DFT results

Formula  Space group  System  Theory  Remark  Result
Al8 Ni1 Ti2  P4/mmm, no. 123  -  LDA  -  density of electronic states g(E) within roughly 0.4 eV on either side of the Fermi level 0.481 states/eV per atom
Ag1 Ca1 Mg1 Y1  F4̄3m, no. 216  -  PBEsol  -  lowest q = 0 optical phonon frequency ν_opt (minus sign if imaginary) 73.93 cm^-1
cadmoselite (cadmium(II) selenide)  -  applied [11̄00]–[0001] shear of +1.12%  r2SCAN  without LO-TO splitting  highest optical phonon frequency at Γ 184 cm^-1
ordered In₀.₂₅Ga₀.₅Al₀.₂₅Sb  Cm, no. 8  -  rMGGAC  -  theoretical E_g (direct) 1.367 eV